Within transition-state theory on HSE06-D3(BJ)//r2SCAN+rVV10 with a CCSD(T) cluster correction, the reaction GeH3SiH3(g) → GeH3* + SiH3* (dissociative adsorption) at two bonded surface atoms (bare Si and bare Si) on otherwise H-covered Si(110) (1.25 nm² cell) (remark: r2SCAN+rVV10 missed its lab check on barriers; a lower path may exist) is found to have a log10 of the number of barrier crossings per second per free site from the gas at 1 Torr and 400 °C of -1.8, a log10 of the number of barrier crossings per second per free site from the gas at 1 Torr and 600 °C of -1.1, a log10 of the number of barrier crossings per second per free site from the gas at 1 Torr and 800 °C of -0.6, a log10 of the number of barrier crossings per second per free site from the gas at 1 Torr and 1000 °C of -0.2, a log_10 k(400 °C) for barrier crossing by the adsorbed reactant (k in s⁻¹) of 5.7 and a log_10 k(600 °C) for barrier crossing by the adsorbed reactant (k in s⁻¹) of 7.2. Within HSE06 on r2SCAN geometries, an O atom (bonded to 1 In, 1 Ga and 1 Zn; 3.10 Å from the defect) at an O vacancy (charge 0; the missing O was bonded to 2 In and 1 Ga; nearest metals In at 2.4 Å, In at 2.5 Å, Ga at 3.1 Å, Ga at 3.4 Å and In at 3.5 Å) in low-density a-InGaZnO4 model with ρ = 5.24 g·cm⁻³ (remark: such values missed their lab check; a learned potential made the glass) is found to have an oxygen-17 quadrupolar coupling C_Q of 5.52 MHz. Within ωB97M-V with measured sublimation enthalpies and rev-vdW-DF2's formation energy of the solid, the reaction Ru(CO)4(g) + 2 [Al(CH3)2Cl]2(g) → RuAl2(s) + 2 Al(CH3)Cl2(g) + 4 CO(g) + 6 CH3(g) (remark: this method missed its lab check) is found to have a heat of reaction at 298 K (ΔH) of 11.73 eV. An As interstitial in 4H-SiC (space group #186) (in the lowest form on its migration path) was studied in DFT (r2SCAN) (remark: a rival form or path lies close; the supercell may bias an open shell's anisotropy; not checked against measurements), where its lowest diagonal component of the elastic dipole tensor in its principal axes, for charge state +1 and a Fermi level at the valence band edge (positive if it swells the crystal) equals 33.1 eV, its intermediate principal value of the elastic dipole tensor (positive = expansive) for charge state +1, Fermi level at the VBM equals 33.4 eV and its largest elastic dipole eigenvalue at charge +1, Fermi energy at the valence-band maximum (positive if the lattice expands) equals 53.9 eV. Within hybrid DFT (HSE06), W3CoB3 (space group Cmcm) (r2SCAN structure, axes a < b < c) is found to have a specific Sharvin conductance, (001) plane of 0.454 ×10¹⁵ S/m², a specific Sharvin conductance, (100) plane of 0.371 ×10¹⁵ S/m², a specific Sharvin conductance, (010) plane of 0.297 ×10¹⁵ S/m², a specific Sharvin conductance, (110) plane of 0.366 ×10¹⁵ S/m², a specific Sharvin conductance, (101) plane of 0.378 ×10¹⁵ S/m² and a specific Sharvin conductance, (011) plane of 0.371 ×10¹⁵ S/m². Within harmonic transition-state theory on RPBE//rev-vdW-DF2, the reaction Ru(acac)(CO)* → Ru(CO)* + acac* on Al-terminated RuAl(100) (acac: acetylacetonate) is found to have a log10 of the forward rate constant in s⁻¹ at 200 °C of 13.0, a log10 of the forward rate constant in s⁻¹ at 300 °C of 13.1, a log10 of the forward rate constant in s⁻¹ at 400 °C of 13.1 and a log10 of the reverse rate constant in s⁻¹ at 300 °C, per site at unit coverages of 12.5. A Zn atom (neighbours O at 1.91, 1.98, 2.00 and 2.09 Å; nearest metal Ga at 2.76 Å; 3.48 Å from the defect) at interstitial H (charge 0; as H on metal; nearest metals Zn at 1.8 Å, Zn at 1.8 Å, Ga at 2.4 Å, Ga at 2.7 Å and Zn at 3.0 Å) in amorphous InGaZnO_x (In/Ga/Zn molar ratio 1/3/6) was studied in HSE06 on r2SCAN geometries (remark: a learned potential made the glass; the structure isn't a minimum in HSE06; the isotropic part lacks core polarization; this form is never the stable one in HSE06), where its A_iso(⁶⁷Zn) equals -4.9 MHz, its ⁶⁷Zn hyperfine coupling Axx (smallest-magnitude principal value) equals -4.2 MHz, its ⁶⁷Zn hyperfine coupling Ayy (intermediate-magnitude principal value) equals -4.9 MHz and its principal ⁶⁷Zn HFCC (largest in magnitude) equals -5.5 MHz. Within DFT (r2SCAN), Sc-doped Pbcn Hf0.5Zr0.5O2 (6.25 cat.% Sc) with compensating O vacancies on 1.56% of O sites (stress-free, one quasi-random Hf15Zr15Sc2O63 cell) (remark: not checked against measurements) is found to have a smallest of the three pseudocubic lattice parameters of 4.951 Å, an intermediate axis length of the pseudocubic unit cell of 5.231 Å and a longest edge of the pseudocubic cell of 5.715 Å.